Calculated properties

(010)-oriented orthorhombic Al2Ca3Si2 surface [Immm, #71], 11.1 Å thick layer / HSE12 / density of states within about 0.2 eV of the Fermi level 0.320 states/eV per atom
(11-20)-oriented trigonal Cu2YCaGe2 surface [P-3m1, #164], 6.3 Å thick layer / HISS / density of states within about 0.2 eV of the Fermi level 0.508 states/eV per atom
(100)-oriented tetragonal Fe8Si surface [I4/mmm, #139], 10.9 Å thick layer / rMS-RPBEl / density of states within about 0.2 eV of the Fermi level 0.968 states/eV per atom / spin polarisation near the Fermi level 0.34 % / largest spin moment on one atom 2.933 μB
orthorhombic PtMo2Nb [Ama2, #40] / HSE06 hybrid DFT / density of states within about 0.2 eV of the Fermi level 0.749 states/eV per atom
RuWV4, (110) slab, approx. thickness 8 Å, Fe instead of the outermost Ru / GGA-PBEsol / density of states within about 0.2 eV of the Fermi level 0.996 states/eV per atom
(110)-oriented cubic AlNiPtMg surface [F-43m, #216], 17.0 Å thick layer / r2SCAN-L / density of states within about 0.2 eV of the Fermi level 0.513 states/eV per atom
MgFe2 [P63/mmc], (10-10) surface, 12.4 Å film / HSE12 / density of states within about 0.2 eV of the Fermi level 0.286 states/eV per atom / spin polarisation near the Fermi level 3.41 % / largest spin moment on one atom 3.206 μB
rhombohedral TlPrTe2 [R-3m, #166] / PBEsol+U / density of states within about 0.2 eV of the Fermi level 1.345 states/eV per atom / mean Fermi velocity 1.469 10⁵ m/s / spin polarisation near the Fermi level 83.39 % / largest spin moment on one atom 2.243 μB
tetragonal In5Ti2Zr [I4/mmm, #139] / GGA-PBEsol / density of states within about 0.2 eV of the Fermi level 0.533 states/eV per atom / shear modulus (Hill average) 57.26 GPa / Young's modulus (Hill average) 143.6 GPa / elastic constant C11 157.1 GPa / elastic constant C12 74.72 GPa / elastic constant C13 62.93 GPa
(010)-oriented monoclinic Mo3ZrC2N2 surface [C2/m, #12], 5.9 Å thick layer / r2SCAN meta-GGA / density of states within about 0.2 eV of the Fermi level 0.551 states/eV per atom
(001)-oriented tetragonal Al4Pt4Ba surface [I4/m, #87], 9.2 Å thick layer / HSE06 hybrid DFT (remark: doubtful) / density of states within about 0.2 eV of the Fermi level 0.472 states/eV per atom
(001)-oriented orthorhombic Al2CuPd6 surface [Fmmm, #69], 18.2 Å thick layer / DFT-LDA / density of states within about 0.2 eV of the Fermi level 0.310 states/eV per atom
Cu3Si2 [R-3m], (10-11) surface, 6.9 Å film / vdW-DF-C09 / density of states within about 0.2 eV of the Fermi level 0.352 states/eV per atom
(110)-oriented cubic AlCuFeTi surface [F-43m, #216], 4.1 Å thick layer / GGA-PBEsol / density of states within about 0.2 eV of the Fermi level 1.086 states/eV per atom
tetragonal AlTi [I41/amd, #141] / GGA-PBEsol / density of states within about 0.2 eV of the Fermi level 0.590 states/eV per atom / mean Fermi velocity 2.749 10⁵ m/s
(110)-oriented tetragonal PdCoTi2 surface [P4/mmm, #123], 5.9 Å thick layer / GGA-PBEsol / density of states within about 0.2 eV of the Fermi level 1.175 states/eV per atom / largest spin moment on one atom 0.000 μB
(10-10)-oriented hexagonal Ga6LaCa2 surface [P6/mmm, #191], 12.7 Å thick layer / HSE06 hybrid DFT / density of states within about 0.2 eV of the Fermi level 0.638 states/eV per atom
Zr2TiN [Immm] / r2SCAN meta-GGA / density of states within about 0.2 eV of the Fermi level 0.651 states/eV per atom / mean Fermi velocity 3.143 10⁵ m/s
LaAu2ZnAl, (100) film, about 8 Å thick / r2SCAN meta-GGA / density of states within about 0.2 eV of the Fermi level 0.742 states/eV per atom
tetragonal CuPd8 [I4/mmm, #139] / GGA-PBEsol / density of states within about 0.2 eV of the Fermi level 1.642 states/eV per atom / shear modulus (Hill average) 61.71 GPa / Young's modulus (Hill average) 167.9 GPa / elastic constant C11 302.1 GPa / elastic constant C12 122.5 GPa / elastic constant C13 177.7 GPa
Hf3RhS6 [R-3] / r2SCAN meta-GGA / density of states within about 0.2 eV of the Fermi level 0.477 states/eV per atom
tetragonal InPtMg [I4mm, #107] / r2SCAN+SOC / density of states within about 0.2 eV of the Fermi level 0.285 states/eV per atom / mean Fermi velocity 8.683 10⁵ m/s
(101)-oriented tetragonal VTiGe surface [P4/nmm, #129], 9.5 Å thick layer / r2SCAN meta-GGA / density of states within about 0.2 eV of the Fermi level 0.880 states/eV per atom
(010)-oriented orthorhombic Al2NiRu2Nb surface [Amm2, #38], 8.4 Å thick layer / GGA-PBEsol / density of states within about 0.2 eV of the Fermi level 0.617 states/eV per atom